## Ga19Sn2P15Sb6 [Cm], middle pair
SevenNet-l3i5+D3(BJ) (machine-learned potential) results
pair binding energy (negative = bound): 0.163 eV

## tetragonal NbZr2Si2 [P4/mbm, No. 127], (101) surface, 11.4 Å film
HSEsol results
WF: 3.67 eV